1. CsP7 (Pbcm, No. 57), (1 1 0) surface plane, terminated by 2 Cs, with P beneath: r²SCAN+rVV10 surface energy 0.27 J/m²
2. ordered Hf0.75Zr0.25O2 (P1, No. 1), Hf interstitial (Hf_i), in the growth that favours it most: r²SCAN with HSE06 band edges (remark: further charges may be stable) E_form (E_F at midgap) 1.38 eV
3. 2H-tungsten disulfide (P63/mmc, No. 194), complex formed by a Mo-on-W substitution and a S vacancy (Mo_W–V_S): r²SCAN E(d = 3.96 Å) − E(nearest pair) for q = 0 (lowest found) 0.02 eV, E(d = 4.6 Å) − E(nearest pair) for q = 0 (lowest found) 0.01 eV, E(d = 5.06 Å) − E(nearest pair) for q = 0 (lowest found) -0.02 eV
4. FeP3O11 (C2/c), (11-1) surface, ending in O over half a plane of O, O, P, half a plane of O, O, O and P, from the bulk band edges: HSE06 conduction band minimum below the vacuum level 6.75 eV